First-principles data

Q: What does PBEsol give for chalcopyrite GaAgS2 (#122) ((110) in-plane biaxial strain of +3%)?
A: The lowest zone-center optical phonon frequency (negative if imaginary) is 37.11 cm-1.